DFT results

Within r2SCAN with spin-orbit coupling, self-consistent, Co12Fe3W2Y2 (R-3m) is found to have a self-consistent anisotropy constant K in r2SCAN of 1.10 MJ/m³ and a self-consistent anisotropy energy per magnetic atom in r2SCAN of 0.116 meV.
MoCu5O4 (P-1) was studied in r²SCAN, where its states at Fermi level equals 0.173 per eV per atom.
NiCuO2 (Cmme) was studied in r2SCAN+U, where its net moment equals 0.00 μB/atom.
Within r2SCAN+rVV10, ScNaRb2Br6 (Fm-3m) is found to have an energy of formation of -1.97 eV/atom.
Within r²SCAN, RaAg2Au4 (C2/m) is found to have an energy of formation of -0.35 eV/atom.
IrSbTe (P213) was studied in r2SCAN+rVV10, where its energy of formation equals -0.49 eV/atom.
Na15Sn4ReO18F2 (P2) was studied in DD-r2SCANH with spin-orbit coupling, where its excess of the least direct gap over the band gap by DD-r2SCANH equals 0.02 eV.
Co4Fe2K3As6 (C2/m) (j: 1.05, double counting: fixed, kelvin: 600) was studied in r2SCAN+DMFT at 600 K with J = 1.05 eV and a fixed double counting, paramagnetic, where its paramagnet's gap by DMFT equals 0.0 eV, its paramagnet's largest lasting local moment along one axis by DMFT equals 1.17 μB and its largest instantaneous local moment along one axis by DMFT equals 2.24 μB.
Mg14AlCr3O48C14 (R3) was studied in r²SCAN, where its density equals 3.23 g/cm³, its energy above competing phases equals 37 meV/atom and its cohesive energy equals 5.74 eV/atom.
Within r2SCAN+U, Mo2Mg7O10 (C2) is found to have an energy of formation of -2.64 eV/atom.
CoLi2O2 (P-3m1) was studied in r2SCAN+U, where its largest atomic moment equals 2.63 μB, its magnetisation equals 0.00 T and its lead of parallel spins over the best other order equals -1 meV per magnetic atom.
Within r²SCAN, CoFe3Nb4Sb4 (P-43m) (remark: the magnetic order is undecided) is found to have a net moment of 0.03 μB/atom.
Within r2SCAN+rVV10, Cu2Sn3SiN4 (P21) is found to have a density of 5.15 g/cm³, an energy above competing phases of 119 meV/atom, a cohesive energy of 4.48 eV/atom and a states at Fermi level of 0.18 per eV per atom.
Ca4HfAs4 (P-421c) was studied in r²SCAN, where its energy of formation equals -1.25 eV/atom.
Within r²SCAN, SnInV4Ta2(112) (P4/mmm) is found to have a surface energy of 1.83 J/m2.
La2Sr3Sb4 (P4_12_12) was studied in PET-MAD, harmonic, on a structure that the potential relaxed and DFT didn't, where its lowest optical phonon at Γ (negative if imaginary) by a learned potential equals 19 cm⁻¹, its highest phonon at Γ without the LO shift by a learned potential equals 151 cm⁻¹, its lowest phonon among the waves that double the cell (negative if imaginary) by a learned potential equals 18 cm⁻¹, its most imaginary phonon (negative, or 0 if there is none) by a learned potential equals 0 cm⁻¹, its top of the phonon spectrum by a learned potential equals 155 cm⁻¹ and its mean phonon frequency by a learned potential equals 92 cm⁻¹.